Computed values

1. In4PAsSb2 [Aem2]: PET-OMAD-S (machine-learned potential) aggregate compressional wave velocity V_P 3.741 km/s, polycrystalline transverse sound velocity 1.980 km/s, Debye temperature from elastic constants 211.1 K
2. Al2Fe6O [Fm-3m], all spins aligned parallel: SOGGA magnetic moment 0.86 μB per atom
3. ReMnB8 [P2/m], at the lattice parameters of MnFeB8: GGA-PBEsol magnetic moment 0.05 μB per atom
4. In5SbAs4 [I4/mmm], pressurized to 0.5 GPa: r²SCAN cell volume per atom 23.9 Å3/atom